DFT results

Q: What does r2SCAN+rVV10 give for the reaction Al(CH3)3(g) → Al(CH3)2* + CH3* (dissociative adsorption; Al(CH3)2 goes to the N atom and CH3 to the Ga atom) at two bonded surface atoms (bare Ga and bare N) on clean GaN(11-20) surface (1.14 nm² cell) (remark: not checked against measurements)?
A: The E_ads before reaction (negative = bound) is -2.74 eV and the energy of reaction from isolated reactants to product, at the best site identified is -2.49 eV.

Q: What does RPBE give for a Si dangling-bond centre with three Si neighbours near the interface of SiO2 and Si0.75Ge0.25(001) strained to Si (0.8 Å into the Si0.75Ge0.25 from interface 2, total charge 0, reaction: Si• + H2O → Si-OH + H) (remark: one path at one site in one model; the bonds that change differ from those named; the released atom ends up bonded, not free; not checked against measurements)?
A: The E_TS relative to neutral DB + H2O(g) is 1.32 eV and the energy of the final state with respect to the neutral dangling bond plus free H2O is 0.52 eV.

Task: estimate the rev-vdW-DF2 result for the reaction RhCl(CO)* → Rh(CO)* + Cl* on Rh(211) (remark: this method missed its lab check).
Answer: reaction barrier measured from the adsorbed reactant 0.21 eV

Q: What does RPBE//r2SCAN+rVV10 give for the reaction Al* + F* + HCOOH(g) → Al(HCOO)* + HF(g) at the added Al atom (originally bonded to 5 F) on α-AlF3(01-12) with a single AlF3 ad-unit (1.92 nm² cell) (remark: not checked against measurements; a state may be metastable)?
A: The ligand-uptake reaction energy is 0.13 eV.

Task: estimate the DFT-r2SCAN result for a Si dangling bond (backed by two C and one N) near the interface of nitrided SiO2 on 4H-SiC(11-20) (0.6 Å into the 4H-SiC from interface 2, total charge 0, reaction: Si• + H2 → Si-H + H) (remark: one path at one site in one model; the end was held apart, and is no minimum; the same calculation in HSE06 missed its lab check).
Answer: energy of the final state with respect to the neutral dangling bond plus free H2 0.85 eV

Q: What does DFT-r2SCAN give for wurtzite-phase Ga0.75Sc0.25N in which 4.17% vacancies on the cation sublattice are compensated by 4.17% vacancies on the nitrogen sublattice (stress-free, one quasi-random Ga34Sc12N46 cell, single domain) (remark: not checked against measurements)?
A: The piezoelectric constant e33 is 0.77 C/m², the piezoelectric constant e31 is -0.81 C/m², the piezoelectric constant e15 is -0.46 C/m² and the substrate-clamped piezoelectric coefficient (e31,f) is -1.08 C/m².

Task: estimate the r2SCAN+rVV10 result for polar orthorhombic (Pca21) HfO2 with Al on 6.25% of the cation sites, compensating vacancies on 1.56% of the O sites and uncompensated vacancies on 1.56% of the O sites (stress-free, one quasi-random Hf30Al2O62 cell, uniform polarization reversal with oxygen crossing the cation planes, through Pbcm) (remark: not checked against measurements).
Answer: transition-state energy for polarization switching, relative to the initial polar state 159.3 meV per formula unit, energy offset of the reversed-polarization state from the starting state, without dopant migration 36.7 meV per formula unit and spontaneous polarisation along c, taken as half the switched charge 71.1 μC/cm2

Task: estimate the rev-vdW-DF2 result for the decomposition of adsorbed Mo(NH2)Cl2 to adsorbed MoCl2 and NH2 over the Mo/N-terminated (001) surface of β-Mo2N (remark: this method missed its lab check).
Answer: reaction barrier measured from the adsorbed reactant 0.71 eV